Computed values

## an N vacancy near the interface of SiO2 on Si3N4, 3.1 Å into the amorphous Si3N4 from interface 1, at a site bonded to 3 Si
HISS results
remark: one site in one model; a metastable level in HSE06; a nearby site is lower; a lower state of another sort isn't counted; not converged with the cell's size; the same calculation in HSE06 missed its lab check
-2/-3 CTL referenced to the VBM of amorphous Si<sub>3</sub>N<sub>4</sub>: 3.36 eV